Simulation summary

## RuNiSi2 [No. 123], (110) surface plane, film thickness 8.2 Å
PBEsol results
vacuum work function: 4.79 eV

## LuCuS2 [No. 156]
PBEsol results
unit-cell edge length a: 3.803 Å
c: 5.997 Å
density: 6.691 g/cm3
average nearest-neighbor distance: 2.362 Å
minimum interatomic distance: 2.268 Å

## AlGaO3 [No. 2], neutral O monovacancy (4-fold site), pure-element reservoirs, 30-atom supercell
MACE-MPA-0 (machine-learned potential) results
formation energy: 5.16 eV

## In3AsSb2 [No. 8], neutral Sb monovacancy, (001) biaxial strain ε = +2.25%, 30-atom cell, relative to the pure elements
PBEsol results
remark: doubtful
formation energy: 2.31 eV